| compound | space group | case | method | remark | result |
|---|---|---|---|---|---|
| Rb2SiGeH6 | Pm, #6 | - | PBEsol+D3 | - | E_f -0.17 eV atom⁻¹ |
| lithium niobite (LiNbO2) | P6_3/mmc, #194 | - | HSE06 hybrid DFT | - | theoretical band gap 2.45 eV |
| Lu2MgO4 | Cmce, #64 | - | SevenNet-0 (machine-learned potential) | - | E_f -3.23 eV atom⁻¹ |
| GaSi3C3N | Pm, #6 | - | BEEF-vdW | - | cell volume per atom 10.7 Å3/atom |
| Nb7Ta2 | C2/m, #12 | - | HSE12s | - | cell volume per atom 17.9 Å3/atom |
| Ba2MgS2Br2 | I4/mmm | - | DFT (PBEsol) | - | average electron effective mass 0.71 m_0 |
| BaCa2PBi | P4mm | - | DFT (PBEsol) | doubtful | static ε_r 15.4 |
| SnAuSb2 | Cmmm, #65 | at 0.5 GPa | r2SCAN meta-GGA | - | average electron speed at the Fermi level 9.715 10⁵ m/s |
| Pb2HfGeO8 | Pmmm, #47 | - | DFT (PBEsol) | - | cell volume per atom 12.6 Å3/atom |
| NaY2AgSe4 | P2/m | at 3 GPa | r2SCAN meta-GGA | - | static ε_r 16.1 |
| NbZrAs | P4/nmm, #129 | - | optB88-vdW | - | theoretical band gap 0.00 eV |
| SeP2O6F2 | P-3, #147 | - | rVV10 | - | cell volume per atom 13.3 Å3/atom |
| InIr2Y2 | Immm, #71 | +3% isotropic strain within the (100) plane | HSE06 hybrid DFT | without LO-TO splitting | highest-frequency Γ mode without LO–TO splitting 191 cm⁻¹ |
| TaNa2FrO4 | I-42m, #121 | - | DFT (PBEsol) | - | G_H 17.76 GPa; aggregate Young's modulus Y (VRH) 46.47 GPa; stiffness matrix element C11 78.69 GPa; stiffness matrix element C12 32.58 GPa; stiffness matrix element C13 24.57 GPa |
| NbMn4Mg | F-43m | - | r2SCAN meta-GGA | - | magnetic moment 2.12 μB/atom |
| AuInSn | P63mc | - | DFT (PBEsol) | - | B_0 66 GPa |